Computed values

Compound; Space group; System; Method; Remark; Result
Zn4BeS5; I-4m2; n-type carriers; HSE06+SOC; -; "S (900 K, doping 1e+18 cm⁻³) -466 μV K⁻¹; S (900 K, doping 1e+19 cm⁻³) -274 μV K⁻¹; S (900 K, doping 1e+20 cm⁻³) -128 μV K⁻¹"
PdSb2F12; P-1; holes; HSE06+SOC; The holes are so heavy that they may hop rather than move in bands, which the calculation assumes; "S (900 K, doping 1e+18 cm⁻³) 797 μV K⁻¹; S (900 K, doping 1e+19 cm⁻³) 598 μV K⁻¹; S (900 K, doping 1e+20 cm⁻³) 399 μV K⁻¹; S (900 K, doping 1e+21 cm⁻³) 193 μV K⁻¹"
TlDyS2; R-3m; holes; hybrid DFT (HSE06); -; "S (900 K, doping 1e+18 cm⁻³) 514 μV K⁻¹; S (900 K, doping 1e+19 cm⁻³) 318 μV K⁻¹; S (900 K, doping 1e+20 cm⁻³) 144 μV K⁻¹"
CaAgScF6; P4_2nm; n-type carriers; r2SCAN+SOC; -; "S (900 K, doping 1e+18 cm⁻³) -587 μV K⁻¹; S (900 K, doping 1e+19 cm⁻³) -389 μV K⁻¹; S (900 K, doping 1e+20 cm⁻³) -200 μV K⁻¹; S (900 K, doping 1e+21 cm⁻³) -57 μV K⁻¹"
TlBr; Cmcm; n-type carriers; r2SCAN+SOC; -; "S (900 K, doping 1e+18 cm⁻³) -606 μV K⁻¹; S (900 K, doping 1e+19 cm⁻³) -408 μV K⁻¹; S (900 K, doping 1e+20 cm⁻³) -221 μV K⁻¹; S (900 K, doping 1e+21 cm⁻³) -81 μV K⁻¹"
Na2PtS2; Cmc2_1; n-type carriers; r2SCAN+SOC; -; "S (900 K, doping 1e+18 cm⁻³) -732 μV K⁻¹; S (900 K, doping 1e+19 cm⁻³) -541 μV K⁻¹; S (900 K, doping 1e+20 cm⁻³) -344 μV K⁻¹; S (900 K, doping 1e+21 cm⁻³) -163 μV K⁻¹"
ZnGa2S4; P-42m; holes; HSE06+SOC; -; "S (900 K, doping 1e+18 cm⁻³) 792 μV K⁻¹; S (900 K, doping 1e+19 cm⁻³) 593 μV K⁻¹; S (900 K, doping 1e+20 cm⁻³) 396 μV K⁻¹; S (900 K, doping 1e+21 cm⁻³) 209 μV K⁻¹"
Ba3PtAl10O20; C2/m; n-type carriers; r2SCAN+SOC; The electrons are so heavy that they may hop rather than move in bands, which the calculation assumes; "S (900 K, doping 1e+18 cm⁻³) -792 μV K⁻¹; S (900 K, doping 1e+19 cm⁻³) -594 μV K⁻¹; S (900 K, doping 1e+20 cm⁻³) -395 μV K⁻¹; S (900 K, doping 1e+21 cm⁻³) -199 μV K⁻¹"
MgSnTeO6; P321; n-type carriers; HSE06+SOC; -; "S (900 K, doping 1e+18 cm⁻³) -498 μV K⁻¹; S (900 K, doping 1e+19 cm⁻³) -303 μV K⁻¹; S (900 K, doping 1e+20 cm⁻³) -129 μV K⁻¹"
AsSe2; C2; n-type carriers; r2SCAN+SOC; The undoped crystal's own electrons and holes change the coefficient by 10 μV/K or more up to 10¹⁸ per cm³ at 900 K, and the second set's often at heavier doping and lower temperature too. Those values hang on the gap, and on giving electrons and holes the same relaxation time. r2SCAN usually makes a gap too narrow. HSE06 gives these bands a gap of 1.72 eV; "S (900 K, doping 1e+18 cm⁻³) -691 μV K⁻¹; S (900 K, doping 1e+19 cm⁻³) -513 μV K⁻¹; S (900 K, doping 1e+20 cm⁻³) -317 μV K⁻¹; S (900 K, doping 1e+21 cm⁻³) -133 μV K⁻¹"
LiClO4; Pnma; holes; r2SCAN+SOC; -; "S (900 K, doping 1e+18 cm⁻³) 834 μV K⁻¹; S (900 K, doping 1e+19 cm⁻³) 635 μV K⁻¹; S (900 K, doping 1e+20 cm⁻³) 437 μV K⁻¹; S (900 K, doping 1e+21 cm⁻³) 240 μV K⁻¹"
Na3Ir(NO2)6; R-3m; holes; HSE06+SOC; -; "S (900 K, doping 1e+18 cm⁻³) 800 μV K⁻¹; S (900 K, doping 1e+19 cm⁻³) 602 μV K⁻¹; S (900 K, doping 1e+20 cm⁻³) 403 μV K⁻¹; S (900 K, doping 1e+21 cm⁻³) 202 μV K⁻¹"
Sr(BF4)2; P-3m1; n-type carriers; HSE06+SOC; -; "S (900 K, doping 1e+18 cm⁻³) -591 μV K⁻¹; S (900 K, doping 1e+19 cm⁻³) -394 μV K⁻¹; S (900 K, doping 1e+20 cm⁻³) -204 μV K⁻¹; S (900 K, doping 1e+21 cm⁻³) -68 μV K⁻¹"
NaYS2; R-3m; n-type carriers; HSE06+SOC; -; "S (900 K, doping 1e+18 cm⁻³) -680 μV K⁻¹; S (900 K, doping 1e+19 cm⁻³) -482 μV K⁻¹; S (900 K, doping 1e+20 cm⁻³) -287 μV K⁻¹; S (900 K, doping 1e+21 cm⁻³) -118 μV K⁻¹"
LaP7; P2_1/c; holes; r2SCAN+SOC; The undoped crystal's own electrons and holes change the coefficient by 10 μV/K or more up to 10¹⁹ per cm³ at 900 K, and the second set's often at heavier doping and lower temperature too. Those values hang on the gap, and on giving electrons and holes the same relaxation time. r2SCAN usually makes a gap too narrow. HSE06 gives these bands a gap of 1.43 eV; "S (900 K, doping 1e+18 cm⁻³) 134 μV K⁻¹; S (900 K, doping 1e+19 cm⁻³) 542 μV K⁻¹; S (900 K, doping 1e+20 cm⁻³) 361 μV K⁻¹; S (900 K, doping 1e+21 cm⁻³) 164 μV K⁻¹"
Rh6Sn5B2; P-62m; holes; HSE06+SOC; -; "S (900 K, doping 1e+18 cm⁻³) 4 μV K⁻¹; S (900 K, doping 1e+19 cm⁻³) 4 μV K⁻¹; S (900 K, doping 1e+20 cm⁻³) 5 μV K⁻¹; S (900 K, doping 1e+21 cm⁻³) 8 μV K⁻¹"
BaAgInF6; P312; holes; r2SCAN+SOC; The holes are so heavy that they may hop rather than move in bands, which the calculation assumes; "S (900 K, doping 1e+18 cm⁻³) 871 μV K⁻¹; S (900 K, doping 1e+19 cm⁻³) 672 μV K⁻¹; S (900 K, doping 1e+20 cm⁻³) 474 μV K⁻¹; S (900 K, doping 1e+21 cm⁻³) 272 μV K⁻¹"
ordered Ga0.5Al0.5As0.5P0.5; R3m; holes; r2SCAN+SOC; -; "S (900 K, doping 1e+18 cm⁻³) 678 μV K⁻¹; S (900 K, doping 1e+19 cm⁻³) 480 μV K⁻¹; S (900 K, doping 1e+20 cm⁻³) 289 μV K⁻¹; S (900 K, doping 1e+21 cm⁻³) 128 μV K⁻¹"
pyrite-type OsS2; Pa-3; holes; r2SCAN+SOC; The undoped crystal's own electrons and holes change the coefficient by 10 μV/K or more up to 10²⁰ per cm³ at 300 K, up to 10²¹ at 600 K and up to 10²¹ at 900 K, and the second set's often at heavier doping and lower temperature too. Those values, of which some even have their sign reversed, hang on the gap, and on giving electrons and holes the same relaxation time. r2SCAN usually makes a gap too narrow. HSE06 gives these bands a gap of 0.67 eV; "S (900 K, doping 1e+18 cm⁻³) -85 μV K⁻¹; S (900 K, doping 1e+19 cm⁻³) -83 μV K⁻¹; S (900 K, doping 1e+20 cm⁻³) -51 μV K⁻¹; S (900 K, doping 1e+21 cm⁻³) 183 μV K⁻¹"
PbBAsO5; P3_1; holes; HSE06+SOC; -; "S (900 K, doping 1e+18 cm⁻³) 782 μV K⁻¹; S (900 K, doping 1e+19 cm⁻³) 584 μV K⁻¹; S (900 K, doping 1e+20 cm⁻³) 386 μV K⁻¹; S (900 K, doping 1e+21 cm⁻³) 190 μV K⁻¹"
BaB6; Pm-3m; n-type carriers; r2SCAN+SOC; The undoped crystal's own electrons and holes change the coefficient by 10 μV/K or more up to 10¹⁹ per cm³ at 300 K, up to 10²⁰ at 600 K and up to 10²⁰ at 900 K, and the second set's often at heavier doping and lower temperature too. Those values hang on the gap, and on giving electrons and holes the same relaxation time. r2SCAN usually makes a gap too narrow. HSE06 gives these bands a gap of 0.40 eV; "S (900 K, doping 1e+18 cm⁻³) -12 μV K⁻¹; S (900 K, doping 1e+19 cm⁻³) -22 μV K⁻¹; S (900 K, doping 1e+20 cm⁻³) -94 μV K⁻¹"
NbIrSi; Pnma; holes; HSE06+SOC; -; "S (900 K, doping 1e+18 cm⁻³) -3 μV K⁻¹; S (900 K, doping 1e+19 cm⁻³) -3 μV K⁻¹; S (900 K, doping 1e+20 cm⁻³) -2 μV K⁻¹; S (900 K, doping 1e+21 cm⁻³) 7 μV K⁻¹"
CaMgP2O7; P-1; n-type carriers; r2SCAN+SOC; -; "S (900 K, doping 1e+18 cm⁻³) -548 μV K⁻¹; S (900 K, doping 1e+19 cm⁻³) -351 μV K⁻¹; S (900 K, doping 1e+20 cm⁻³) -167 μV K⁻¹"
K3AuGe4; Pmmn; electrons; r2SCAN+SOC; The undoped crystal's own electrons and holes change the coefficient by 10 μV/K or more up to 10¹⁹ per cm³ at 900 K, and the second set's often at heavier doping and lower temperature too. Those values hang on the gap, and on giving electrons and holes the same relaxation time. r2SCAN usually makes a gap too narrow. HSE06 gives these bands a gap of 1.13 eV; "S (900 K, doping 1e+18 cm⁻³) -225 μV K⁻¹; S (900 K, doping 1e+19 cm⁻³) -456 μV K⁻¹; S (900 K, doping 1e+20 cm⁻³) -274 μV K⁻¹; S (900 K, doping 1e+21 cm⁻³) -98 μV K⁻¹"
CuAuS4; P2/c; holes; HSE06+SOC; -; "S (900 K, doping 1e+18 cm⁻³) 160 μV K⁻¹; S (900 K, doping 1e+19 cm⁻³) 425 μV K⁻¹; S (900 K, doping 1e+20 cm⁻³) 268 μV K⁻¹; S (900 K, doping 1e+21 cm⁻³) 114 μV K⁻¹"
Ag2HgSnS4; I-42m; holes; r2SCAN+SOC; The undoped crystal's own electrons and holes change the coefficient by 10 μV/K or more up to 10¹⁹ per cm³ at 600 K and up to 10²⁰ at 900 K, and the second set's often at heavier doping and lower temperature too. Those values, of which some even have their sign reversed, hang on the gap, and on giving electrons and holes the same relaxation time. r2SCAN usually makes a gap too narrow. HSE06 gives these bands a gap of 0.96 eV; "S (900 K, doping 1e+18 cm⁻³) -112 μV K⁻¹; S (900 K, doping 1e+19 cm⁻³) 38 μV K⁻¹; S (900 K, doping 1e+20 cm⁻³) 328 μV K⁻¹; S (900 K, doping 1e+21 cm⁻³) 173 μV K⁻¹"
InSnF3; Cm; holes; r2SCAN+SOC; -; "S (900 K, doping 1e+18 cm⁻³) 626 μV K⁻¹; S (900 K, doping 1e+19 cm⁻³) 428 μV K⁻¹; S (900 K, doping 1e+20 cm⁻³) 237 μV K⁻¹; S (900 K, doping 1e+21 cm⁻³) 88 μV K⁻¹"
KYTe2; R-3m; n-type carriers; HSE06+SOC; -; "S (900 K, doping 1e+18 cm⁻³) -677 μV K⁻¹; S (900 K, doping 1e+19 cm⁻³) -479 μV K⁻¹; S (900 K, doping 1e+20 cm⁻³) -284 μV K⁻¹; S (900 K, doping 1e+21 cm⁻³) -116 μV K⁻¹"
SiO2; P6_322; n-type carriers; HSE06+SOC; -; "S (900 K, doping 1e+18 cm⁻³) -564 μV K⁻¹; S (900 K, doping 1e+19 cm⁻³) -366 μV K⁻¹; S (900 K, doping 1e+20 cm⁻³) -180 μV K⁻¹"
AgF; P6_3/mmc; n-type carriers; r2SCAN+SOC; The undoped crystal's own electrons and holes change the coefficient by 10 μV/K or more up to 10¹⁹ per cm³ at 300 K, up to 10¹⁹ at 600 K and up to 10²⁰ at 900 K, and the second set's often at heavier doping and lower temperature too. Those values hang on the gap, and on giving electrons and holes the same relaxation time. r2SCAN usually makes a gap too narrow. HSE06 gives these bands a gap of 1.43 eV; "S (900 K, doping 1e+18 cm⁻³) -88 μV K⁻¹; S (900 K, doping 1e+19 cm⁻³) -91 μV K⁻¹; S (900 K, doping 1e+20 cm⁻³) -104 μV K⁻¹"
Sr2CdAs2; Cmc2_1; n-type carriers; r2SCAN+SOC; -; "S (900 K, doping 1e+18 cm⁻³) -406 μV K⁻¹; S (900 K, doping 1e+19 cm⁻³) -222 μV K⁻¹; S (900 K, doping 1e+20 cm⁻³) -107 μV K⁻¹"
ordered SnSe1.5S0.5; P-1; n-type carriers; HSE06+SOC; -; "S (900 K, doping 1e+18 cm⁻³) -571 μV K⁻¹; S (900 K, doping 1e+19 cm⁻³) -408 μV K⁻¹; S (900 K, doping 1e+20 cm⁻³) -217 μV K⁻¹; S (900 K, doping 1e+21 cm⁻³) -69 μV K⁻¹"